α-Al2O3(0001) bearing 15.3 bridging OH per nm² (hydroxylated), reaction O-H* + B(OiPr)3 → O-B(OiPr)2* + iPrOH (first ligand exchange), simulation box cross-sectional area: 1.37 nm2 / r2SCAN+rVV10 / length of the new B-O bond in the product 1.35 Å